Computed values

When Zr4NbAl3 (No. 123) is calculated with r2SCAN meta-GGA, the 4d-projected local density of states at the Fermi level per eV per zirconium atom is 0.53, the 4d-projected local density of states at the Fermi level per eV per niobium atom is 0.60 and the 3p-projected local density of states at the Fermi level per eV per aluminum atom is 0.079. When TiAuZn (No. 189) is calculated with r2SCAN meta-GGA, the 3d-projected local density of states at the Fermi level per eV per titanium atom is 0.70, the 5d-projected local density of states at the Fermi level per eV per gold atom is 0.066 and the 3d-projected local density of states at the Fermi level per eV per zinc atom is 0.005. When Ba4In6Bi7 (No. 229) is calculated with r²SCAN+rVV10, the 5d-projected local density of states at the Fermi level per eV per barium atom is 0.19, the 5s-projected local density of states at the Fermi level per eV per indium atom is 0.073, the 5p-projected local density of states at the Fermi level per eV per indium atom is 0.21, the 6s-projected local density of states at the Fermi level per eV per bismuth atom is 0.039 and the 6p-projected local density of states at the Fermi level per eV per bismuth atom is 0.24. We ran r2SCAN meta-GGA on Sr2Rh5InB2 (No. 127) and found that its 4d-projected local density of states at the Fermi level per eV per strontium atom is 0.16, its 4d-projected local density of states at the Fermi level per eV per rhodium atom is 0.42, its 5s-projected local density of states at the Fermi level per eV per indium atom is 0.012, its 5p-projected local density of states at the Fermi level per eV per indium atom is 0.36 and its 2p-projected local density of states at the Fermi level per eV per boron atom is 0.21.